| Crystal | Case | Method | Remark | Result |
|---|---|---|---|---|
| 6-atom W cluster on the Ir(111) surface | most stable flat-lying geometry | r2SCAN+rVV10 | - | shortest W-W distance within the cluster 2.60 Å; shortest distance to a surface Ir atom 2.49 Å; net Bader charge on the cluster 2.94 e; net Hirshfeld spin moment on the cluster 0.0 μB; adhesion energy against the free cluster frozen in this shape (positive if bound) 25.26 eV |
| W_4 cluster on the clean TiN(100) surface | most stable flat-lying geometry | r2SCAN+rVV10 | - | shortest W-W distance within the cluster 2.45 Å; shortest distance to a surface N atom 1.97 Å; net Bader charge on the cluster 0.26 e; net Hirshfeld spin moment on the cluster 3.0 μB; adhesion energy against the free cluster frozen in this shape (positive if bound) 10.71 eV |
| tungsten cluster (4 atoms) on α-phase Al2O3(0001) (fluorinated, 15.3 μ-F per nm²) | most stable flat-lying geometry | r2SCAN+rVV10 | the flat form isn't level | shortest W-W distance within the cluster 2.25 Å; shortest distance to a surface F atom 2.67 Å; net Bader charge on the cluster 0.10 e; net Hirshfeld spin moment on the cluster 0.0 μB; adhesion energy against the free cluster frozen in this shape (positive if bound) 0.50 eV |
| a 4-atom W cluster on bare cubic TaN(100), distorted | lowest heaped or upright form | PBEsol | a soft, vacancy-free slab, unlike the real crystal | shortest W-W distance within the cluster 2.45 Å; shortest distance to a surface N atom 2.00 Å; net Bader charge on the cluster 0.34 e; net Hirshfeld spin moment on the cluster 0.0 μB; adhesion energy against the free cluster frozen in this shape (positive if bound) 9.67 eV |